Simulation summary

Sc2GeI2 [R-3m] | r²SCAN+rVV10 | effective mass of conduction electrons within the a–b plane: 0.32 m_e | me* along c: 6.0 m_e
YSeBr [Pmmn] | r²SCAN+rVV10 | electron effective mass along a: 0.73 m_e | me* along c: 1.2 m_e | me* along b: 1.4 m_e